Calculated properties

| Formula | Case | Theory | Remark | Longest C-N bond length in the adsorbate [angstrom] |
|---|---|---|---|---|
| Mo(CH3NCH2) adsorbed on the Si-terminated Mo3Si(110) surface precovered with 17.7 Si atoms/nm² | slab area 1.35 × 10⁻¹⁴ cm² per cell | rev-vdW-DF2 | the surface itself rearranges; the search may have missed a lower arrangement of the layer | 1.47 |